{"compound": "HfSi3C2Ge2", "space_group": "P3m1, no. 156", "method": "PET-MAD-S 1.6 (machine-learned potential)", "shear modulus (Hill average) [GPa]": 43.69, "Young's modulus (Hill average) [GPa]": 118.6, "elastic constant C11 [GPa]": 204.7, "elastic constant C12 [GPa]": 91.23, "elastic constant C13 [GPa]": 86.28, "elastic constant C33 [GPa]": 337.8}